Simulation summary

| Formula | Symmetry | Method | Result |
|---|---|---|---|
| Li4CoO4 | P-1 | r2SCAN | D_calc 2.86 g/cm^3; formation energy with respect to competing phases 56 meV atom⁻¹; cohesion energy 4.26 eV/atom |
| Cu3K3P2 | R-3m | r2SCAN | magnetization M 0.0 Bohr magnetons per atom |